DFT results

With B3LYP, we obtain for Bi2Sb2SeTe5 [P2/m] (remark: doubtful: it includes the strain energy of another functional's geometry) a mixing energy relative to Sb4SeTe5 and Bi4SeTe5 in the P2/m structure of 4.811 meV atom⁻¹.